Calculated properties

Crystal & System & Theory & Remark & Energy relative to 1 perovskite CaHfO3 + 1 rock-salt CaO [meV per formula unit] \\
\hline
Ca₂HfO₄ in the Ruddlesden-Popper structure & fully optimized at 0 GPa & HSE06 on r2SCAN+rVV10 geometries & not checked against measurements & 197.2 \\